DFT results

Calculations on a (001) slab of hübnerite (MnWO₄) (t_film = 5.0 Å) with PW91 yield a CBM depth below vacuum of 4.15 eV.
Calculations on orthorhombic SrCuO₂(001) surface (t_film = 4.0 Å) with WC yield a CBM depth below vacuum of 3.66 eV.
With HSE06@PBE, we obtain for a 2D sheet of Mo₃S₄Se₂ a CBM depth below vacuum of 3.53 eV.
Calculations on the (100) surface of CdHgZnTe3 (Imm2) (4.5 Å film) with HSE06@PBE yield a CBM depth below vacuum of 3.22 eV.